BePbPAs (space group I212121) was studied in PBEsol, where its calculated band gap equals 0.00 eV.

Na6S2Se (space group I4/mmm) was studied in HISS, where its volume equals 24.0 Å³/atom.

Within PBEsol, ordered Mg0.25Hg0.75S0.5Se0.5 (space group Fmm2) is found to have a volume of 26.3 Å³/atom.

Within GFN1-xTB (tight binding), Ga4As2BiP (space group I-4) (+0.8% equibiaxial strain in (110)) (remark: without LO-TO splitting) is found to have a highest zone-center phonon of 255 cm-1.

Within LC-ωPBE, MgTiIrGa (space group F-43m) is found to have a calculated band gap of 5.87 eV.

Zn4S3Se (space group P3m1) was studied in r2SCAN, where its formation energy equals -0.95 eV/atom.

Within r2SCAN, Sc6GaN7 (space group Immm) (remark: doubtful) is found to have an electron effective mass of 0.29 m_e.

ordered Mg0.25Cd0.75S0.5Se0.5 (space group Fmm2) was studied in PET-OMat-S (machine-learned potential), where its lowest optical phonon at the zone centre (negative if imaginary) equals 52.03 cm⁻¹, its mean lattice thermal conductivity at 300 K equals 5.618 W/(m K) and its mean lattice thermal conductivity at 300 K with a single isotope of each element equals 5.762 W/(m K).

Within PBEsol, Mg3Hf4Zr2 (space group P-1) (at 1 GPa) is found to have a lowest optical phonon at the zone centre (negative if imaginary) of 79.28 cm⁻¹.

Within SCAN+rVV10, Pb2SSe2Te (space group P3m1) is found to have a volume of 31.1 Å³/atom.

Ti4IrAu (space group P4/mmm) (lattice parameters set to Ti4IrCu values) was studied in MS0, where its calculated band gap equals 0.00 eV.

Within LDA, SrMgIn2Zn2 (space group P-3m1) is found to have a density of states within about 0.2 eV of the Fermi level of 0.411 states/eV per atom.

Ti2Ru3Ga (space group P4/mmm) was studied in MACE-MPA-0 (machine-learned potential), where its lowest optical phonon at the zone centre (negative if imaginary) equals 111.6 cm⁻¹.

ordered Cs0.75Rb0.25HSe (space group P1) was studied in MACE-MPA-0 (machine-learned potential) (remark: doubtful: it relaxed to a cell whose proportions differ from the given one's by over 8%), where its shear modulus (Hill average) equals 4.78 GPa, its Young's modulus (Hill average) equals 12.67 GPa, its highest zone-centre vibration of the computed cell equals 2277 cm⁻¹, its energy of mixing from CsHSe and RbHSe in the P-1 structure equals 2.503 meV/atom, its Poisson's ratio (Hill average) equals 0.326 and its longitudinal speed of sound in a polycrystal equals 2.315 km/s.

Rh2CdIn (space group P4/mmm) was studied in HSE03, where its calculated band gap equals 0.00 eV.

HfSnGe2O8 (space group Cmmm) was studied in PBEsol, where its long-wavelength refractive index (mean over directions) equals 2.148.